r²SCAN with half a core hole predicts that an O atom (neighbours Ga at 1.93 Å (which has 4 O), Zn at 1.98 Å (4 O), Zn at 1.99 Å (5 O), In at 2.17 Å (6 O); 2.52 Å from the defect) at an O vacancy (charge 0; the missing O was bonded to 1 In, 1 Ga and 2 Zn; nearest metals Zn at 1.5 Å, Ga at 1.7 Å, In at 1.9 Å, Zn at 2.6 Å and Zn at 3.6 Å) in amorphous In-Ga-Zn-O (In:Ga:Zn = 2:1:2) (broadening width 1 eV, energies corrected to reproduce the experimental peak in ZnO) (remark: not checked against measurements; a learned potential made the glass) has an O K-edge absorption cross section at the 1st of 3 peaks of 1.08 Mb, a σ_peak (O K-edge, 2nd of 3 peaks) of 0.91 Mb and an O K-edge XANES peak cross-section (peak 3 of 3) of 0.71 Mb. r²SCAN on HSE06 geometries gives the vacancy-hafnium pair (V_Zn–Hf_In) in InGaZnO4 (IGZO) (space group P2/m, monoclinic) (Ga and Zn ordered in rows, charge 0, spin 1/2, on the In site with 6 O at a mean 2.19 Å, about C1 symmetry, nucleus: O with 1 Hf at 2.00 Å and 2 In at 2.11 Å, 3.06 Å from the atom with the most spin) (remark: this charge is never the stable one) a Voronoi atomic spin population ρ of 0.044 electrons. transition-state theory on r²SCAN+rVV10 gives the reaction NH2* + aniline → NHPh* + NH3 on amorphous Si3N4 film surface with NH2 and NH site densities of 4.3 and 4.3 nm⁻², respectively (in-plane cell area 1.16 nm², pressure of the gas 10 Pa) (remark: this method missed its lab check on sticking probabilities; its edge-sharing tetrahedra may be unusually reactive; one patch of a glass that a learned potential made; the adsorbed and transition states count from slightly different forms of the surface; the slab has a lower form; with estimated vibrations) an Arrhenius activation energy of the reaction from the adsorbed state at 250 °C of 1.80 eV, a log10 of the forward prefactor in s⁻¹ at 250 °C, with the adsorbed state as the initial state of 11.6 and a log10 k_fwd (k_fwd in s⁻¹, adsorbed reactant) at 250 °C of -5.7. r2SCAN meta-GGA gives Cu-site Fe at the (111) ISF in Cu (copper) (space group Fm-3m, cubic) (remark: an electronic state is unsure) a local magnetic moment on Fe in the site adjacent to the fault plane of 2.98 μB and a local magnetic moment on Fe in the bulk-like region away from the fault of 2.96 μB. HSE06 ΔSCF on r²SCAN+rVV10 geometries predicts that an O atom (in C3H11HfO6Ti; bonded to Ti and Hf; accepting an H bond from O) of the adsorbed product of the step Hf-O-H* + Ti(OMe)4 → Hf-O-Ti(OMe)3* + MeOH (earlier: HfCl4 binds at O-H and loses Cl as HCl, then H2O replaces the grafted group's Cl with OH, releasing HCl (three times)) on hydroxylated α-cristobalite SiO2(101) (single silanols, 4.9 OH/nm²) (coverage = 0.61/nm2) (remark: its lab check passed, but had no case like this; the product may have lower forms) has an EB(O 1s) (adsorbate-free surface E_vac = 0, calibrated to one experimental line) of 536.17 eV and a binding energy offset of the oxygen 1s photoemission peak from the substrate's own peak of -1.78 eV. HSE06 hybrid DFT predicts that Ni on Se's site in free-standing monolayer 2H-WSe2 (remark: such sites, shapes and spins missed their lab check) has a total magnetic moment (spin only) in charge state +1 of 1 μB, a separation between the Ni atom and its closest neighbour, W, for q = +1 of 2.61 Å, a q_Bader(Ni), charge state +1 of 0.14 e, a total magnetic moment (spin only) in charge state 0 of 0.0 μB, a separation between the Ni atom and its closest neighbour, W, for q = 0 of 2.50 Å and a q_Bader(Ni), charge state 0 of -0.07 e. r²SCAN+rVV10 predicts that the removal of one surface atom as AlCl3(g) on HCl-modified α-Al2O3(0001) (15.3 molecules/nm² adsorbed on the bare surface) (1.37 nm² supercell) (remark: not checked against measurements; a rebuilt layer, which a real surface needn't reach; an upper bound) has a removal energy of the most easily removed site found, with surface species providing any ligands of 1.12 eV. ωB97M-V//ωB97X-D3(BJ) predicts that gaseous MoCl4(OH)⁻ (anion of: tetrachloro(hydroxo)molybdenum) has a spin degeneracy of the electronic ground state of 3. r²SCAN + SOC + Boltzmann transport with a constant mean free path predicts that RhGa3 (space group P42/mnm) (r2SCAN structure) (remark: not checked against measurements) has an orbital magnetoresistance with the field perpendicular to the current (three-axis average, field × mean free path = 100 T nm) of 2.6 %, an orbital magnetoresistance with the field perpendicular to the current (three-axis average, field × mean free path = 1000 T nm) of 89 %, a longitudinal orbital MR (three-axis average, field × mean free path = 100 T nm) of 0.81 % and a longitudinal orbital MR (three-axis average, field × mean free path = 1000 T nm) of 14 %. r²SCAN+rVV10 gives a C atom (in C14H17Ru; bonded to H, 2 C and Ru, and to Ru of the surface; one of 2 alike) of the adsorbed product of the step Ru(EtCp)2 → C14H17Ru* + H* (Ru(EtCp)2 dissociates at a C-H bond of an ethyl's CH3) on bare (0001)-oriented ruthenium surface (coverage = 0.99/nm2) (remark: the product may have lower forms) a length of the C–H bond of 1.08 Å, a C-C bond length (min) of 1.45 Å, a d_max(C–C) of 1.46 Å, a length of the C–Ru bond of 2.19 Å, a C–Ru(surf) bond length of 2.37 Å and a vertical distance above the highest heavy atom of the adsorbate-free surface of 2.4 Å. r²SCAN+rVV10 predicts that an S atom (bonded to H and C, and to Hf of the surface; accepting an H bond from N) of intact adsorbed EtSH on aminated monoclinic HfO2(001) slab with 3.8 NH2 and 3.8 OH per nm², both in bridge sites (coverage = 0.95/nm2) (remark: the surface is metastable, as it has a lower form) has a length of the S–H bond of 1.34 Å, a length of the S–C bond of 1.82 Å, a S–Hf(surf) bond length of 2.98 Å, a r(H···A) as hydrogen-bond acceptor from N–H of 2.41 Å and a vertical distance above the highest heavy atom of the adsorbate-free surface of 1.4 Å. a collision-limit estimate on PBE0-D3(BJ) predicts that the gas-phase reaction InH3(AsH3) → InH3 + AsH3 (remark: not checked against measurements) has a log10(k∞,max/s⁻¹) at 200 °C of 11.8, a log10(k∞,max/s⁻¹) at 300 °C of 12.5 and a log10(k∞,max/s⁻¹) at 400 °C of 12.9.